Crystal	System	Theory	Remark	Result
(-111) facet of monoclinic HfO2 bearing 2.3 terminal and 2.3 bridging hydroxyl (OH) groups per square nanometer	reaction O-H* + HfCp(NMe2)3 → O-Hf(NMe2)3* + CpH (HfCp(NMe2)3 = (cyclopentadienyl)tris(dimethylamido)hafnium), surface cell area 1.31 nm², p = 10 Pa	transition-state theory on r2SCAN+rVV10	this method missed its lab check on sticking probabilities; a lower path may exist; with estimated vibrations	lg(r_net / s⁻¹) per site, competing pathways excluded, T = 150 °C 2.2; lg(r_net / s⁻¹) per site, competing pathways excluded, T = 250 °C 1.0; lg(r_net / s⁻¹) per site, competing pathways excluded, T = 350 °C 0.1; lg(r_net / s⁻¹) per site, competing pathways excluded, T = 450 °C -0.4
amorphous SiO2 with 4.1 OH per nm²	reaction [C8H17O3P]H* + MoO2Cl2 → [C8H17O3P]MoO2Cl* + HCl at a full inhibitor layer of octylphosphonic acid (bound by OctPO3H2 + OH* → PC8H18O3* + H2O; 4.1 per nm²), 1.45 nm² cell, gas at 10 Pa	transition-state theory on HSE06-D3(BJ)//r2SCAN+rVV10	not checked against measurements; a chelated product may be lower; an unconfirmed saddle; one patch of a glass that a learned potential made; the separated products may be too high; the slab has a lower form; with estimated vibrations	lg(r_net / s⁻¹) per site, competing pathways excluded, T = 250 °C -4.5; lg(r_net / s⁻¹) per site, competing pathways excluded, T = 400 °C -3.6; lg(r_net / s⁻¹) per site, competing pathways excluded, T = 550 °C -3.1
clean TiN (100) facet	reaction [C2H5S]* + MoCl5 → Cl* + [C2H5S]MoCl4* at a full inhibitor layer of diethyl disulfide (bound by Et2S2 → 2 C2H5S*; 2.8 per nm²), less one molecule per cell,, surface cell area 1.78 nm², p = 10 Pa	transition-state theory on r2SCAN+rVV10	not checked against measurements; from a constrained structure, not a true saddle; in the adsorbed product the ligand only bridges to the surface; the adsorbed precursor is ionized, so this holds only at about one per cell; with estimated vibrations	lg(r_net / s⁻¹) per site, competing pathways excluded, T = 250 °C 4.1; lg(r_net / s⁻¹) per site, competing pathways excluded, T = 400 °C 4.1; lg(r_net / s⁻¹) per site, competing pathways excluded, T = 550 °C 4.0
disordered RuO2 on Ru(0001) with an OH density of 3.8 nm⁻² (ruthenium native-oxide model)	reaction [C6H5N]H* + Ru(EtCp)2 → [C6H5N]Ru(EtCp)* + EtCpH (Ru(EtCp)2 = bis(ethylcyclopentadienyl)ruthenium) at a full inhibitor layer of aniline (bound by aniline + OH* → C6H6N* + H2O; 3.8 per nm²), less one molecule per cell,, surface cell area 1.57 nm², p = 10 Pa	transition-state theory on r2SCAN+rVV10	not checked against measurements; its electronic state is in doubt; one patch of a glass that a learned potential made; with estimated vibrations	lg(r_net / s⁻¹) per site, competing pathways excluded, T = 150 °C -24.2; lg(r_net / s⁻¹) per site, competing pathways excluded, T = 250 °C -19.5; lg(r_net / s⁻¹) per site, competing pathways excluded, T = 350 °C -16.5
bare copper(111)	reaction [C6H6N]* + RuCpEt(CO)2 → Et* + [C6H6N]Ru(C5H5)(CO)2 (RuCpEt(CO)2 = dicarbonyl(cyclopentadienyl)(ethyl)ruthenium) at a full inhibitor layer of aniline (bound by aniline → C6H6N* + ½ H2; 5.4 per nm²), less one molecule per cell,, surface cell area 1.48 nm², p = 10 Pa	transition-state theory on optB88-vdW//r2SCAN+rVV10	not checked against measurements; a lower path may exist; a surface atom is drawn up, over an unknown barrier; from a constrained structure, not a true saddle; the final products' energy is unknown; with estimated vibrations	lg(r_net / s⁻¹) per site, competing pathways excluded, T = 150 °C -38.9; lg(r_net / s⁻¹) per site, competing pathways excluded, T = 250 °C -31.8; lg(r_net / s⁻¹) per site, competing pathways excluded, T = 350 °C -27.0
amorphous MoO3 with 4.1 OH per nm² (a model of molybdenum's native oxide)	reaction [C2H3O2]* + MoO2Cl2 → Cl* + [C2H3O2]MoO2Cl* at a full inhibitor layer of acetic acid (bound by AcOH + OH* → C2H3O2* + H2O; 4.1 per nm²), less one molecule per cell,, 1.46 nm² cell, gas at 10 Pa	transition-state theory on r2SCAN+rVV10	not checked against measurements; a structure isn't fully relaxed; from a constrained structure, not a true saddle; one patch of a glass that a learned potential made; the product can fall back, so it assumes a further step that takes 1 s; the reference layer relaxed to a lower form; with estimated vibrations	lg(r_net / s⁻¹) per site, competing pathways excluded, T = 250 °C -7.4; lg(r_net / s⁻¹) per site, competing pathways excluded, T = 400 °C -8.9; lg(r_net / s⁻¹) per site, competing pathways excluded, T = 550 °C -9.9
Cl/NH-terminated β-Si3N4(0001) (6.0 Cl nm⁻², 6.0 NH nm⁻²)	reaction HfCl4 → HfCl4 (which only trades Cl with the surface, and is left with no bond to it), surface cell area 1.50 nm², p = 10 Pa	transition-state theory on optB88-vdW//r2SCAN+rVV10	r2SCAN+rVV10 missed its lab check on sticking probabilities; a product has no bond to the surface, and might desorb; the product can fall back, so it assumes a further step that takes 1 s	lg(r_net / s⁻¹) per site, competing pathways excluded, T = 150 °C -14.9; lg(r_net / s⁻¹) per site, competing pathways excluded, T = 250 °C -12.1; lg(r_net / s⁻¹) per site, competing pathways excluded, T = 350 °C -10.3; lg(r_net / s⁻¹) per site, competing pathways excluded, T = 450 °C -9.9
bare C54-TiSi2(001)	reaction Ru(EtCp)(dmpd) → Ru(EtCp)* + dmpd* (Ru(EtCp)(dmpd) = (2,4-dimethylpentadienyl)(ethylcyclopentadienyl)ruthenium), 1.57 nm² cell, gas at 10 Pa	transition-state theory on optB88-vdW//r2SCAN+rVV10	r2SCAN+rVV10 missed its lab check on sticking probabilities; a higher saddle may lie on the way; its electronic state is in doubt; the adsorbed molecule has a nearly broken bond; the saddle may be that of another motion; the slab has a lower form	lg(r_net / s⁻¹) per site, competing pathways excluded, T = 150 °C 4.2; lg(r_net / s⁻¹) per site, competing pathways excluded, T = 250 °C 4.1; lg(r_net / s⁻¹) per site, competing pathways excluded, T = 350 °C 4.1; lg(r_net / s⁻¹) per site, competing pathways excluded, T = 450 °C 4.0